Computed values

DFT (PBEsol) run on Bi3As5 (space group R3m) finished: volume = 26.2 Å³ per atom
DFT (PBEsol) run on AgBiSCl2 (space group Cmcm), (100) surface, 6.0 Å film finished: electron affinity = 4.32 eV